| compound | theory | remark | hopping diffusion barrier in the easiest direction [eV] |
|---|---|---|---|
| single In atom adsorbed on Ta(110) | DFT-PBEsol | the same calculation in r2SCAN+rVV10 missed its lab check on barriers | 0.137 |